Simulation summary

compound & space group & system & method & remark & N(E) within ~0.2 eV of E$_{F}$ [states/eV per atom] \\
\hline
Si$_{2}$C$_{3}$ & Imma & under biaxial strain of +2.4% in the (010) plane, other dimensions fixed & r2SCAN+D3(BJ)-ATM & doubtful: the k-mesh, or the interpolation on it, may be too coarse & 0.216 \\
ScPt6Ag & P4/mmm & - & DFT-LDA & - & 0.954 \\